According to GGA-PBEsol, Au3In2Ag (C2/m, #12) has a V/N of 19.0 Å³ per atom.